First-principles data

Within DFT (PBEsol), a two-dimensional (2D) nanosheet of WTaS3Se is found to have a density of states within about 0.2 eV of the Fermi level of 0.481 states/eV per atom. Cu2O [Pn-3m] (+2.4% biaxial strain in the (111) plane, other dimensions held) was studied in DFT (PBEsol), where its mean in-plane stress, positive in tension equals 5.713 GPa. Within MS2, 3R-niobium disulphide (+2.25% [0001]/[11-20] shear strain) is found to have a density of states within about 0.2 eV of the Fermi level of 0.851 states/eV per atom and a mean Fermi velocity of 2.438 10⁵ m/s. Within r2SCAN+D3(BJ), In2GaSbAs2 [P3m1] (+1.6% uniaxial strain along [0001]) is found to have a density of states within about 0.2 eV of the Fermi level of 0.059 states/eV per atom. TaWTi2Si4 (tantalum tungsten titanium silicide) [Pmm2, #25] (biaxial ε∥ = +2%, (100) plane) was studied in PET-OMat-S (machine-learned potential), where its volume equals 15.4 Å³/atom. Within SevenNet-l3i5 (machine-learned potential), Si2CO6 [C2, #5] (+1% [010] uniaxial strain) is found to have a volume of 10.8 Å³/atom. Within PBE0@PBE, ordered Hf0.5Zr0.5O2 [Pc, #7] (+1% [100] uniaxial strain) is found to have a calculated band gap of 6.42 eV. Within DFT (r2SCAN), RbLaTiNbO6 [F-43m, #216] is found to have a calculated band gap of 0.00 eV. Within DFT (PBEsol), Sc4Al3N7 [R-3m] (-1.5% biaxial strain in the (0001) plane) is found to have a volume of 9.7 Å³/atom. Within DFT (LDA), CuPt-ordered In0.5Ga0.5P [R3m, #160] is found to have a calculated band gap of 0.54 eV. Experiment gives In0.5Ga0.5P (R3m) a band gap of 1.85 eV (CuPt-ordered, 298 K, ordered alloy, smallest gap observed). Er2Mn11Co6C3 (erbium manganese cobalt carbide) [R-3m, #166] was studied in DFT (PBE), where its energy of formation equals -0.04 eV/atom. Pd2PSb2I [P21, #4] was studied in DFT (r2SCAN), where its energy of formation equals -0.22 eV/atom. Within mBJ, MnI2 (manganese diiodide) [C2/m, #12] (+2.4% [010] uniaxial strain) is found to have a net moment of 0.00 μB/atom. B1 scandium monosulphide (biaxial ε∥ = +1.5%, (111) plane) was studied in PET-OMat-S (machine-learned potential) (remark: without LO-TO splitting), where its top optical phonon equals 298 cm-1. ordered CoGe0.25Si0.75 [R3, #146] (under 4 GPa pressure) was studied in DFT (LDA), where its lowest optical phonon at the zone centre (negative if imaginary) equals 191.0 cm⁻¹. Within MACE-MPA-0 (machine-learned potential), Mg2HgZnS4 (magnesium mercury zinc sulfide) [Cm, #8] is found to have a volume of 21.6 Å³/atom.